Calculated properties

At the HSE06 hybrid DFT level, černýite (SnCdCu2S4) shows a computed gap between filled and empty levels of 1.111 eV.

At the HSE06 hybrid DFT level, oxygen substituting for fluorine (next to 4 Rb) in tetragonal PdRb3F5 in P4/mbm (substitution level 1/20) shows a computed gap between filled and empty levels of 2.999 eV, a net spin moment of the cell of 1 μB and a largest spin moment on one atom of 0.743 μB.

At the DFT-LDA level, tin substituting for arsenic (site 1 of 2) in monoclinic In7N2P3As2 in Cm (with 16.7% tin) shows a computed gap between filled and empty levels of 0.000 eV.

At the sX-LDA level, tin substituting for silicon (site 13 of 13) in monoclinic Ge2Si13C in Cm (substitution level 1/39) shows a computed gap between filled and empty levels of 0.061 eV.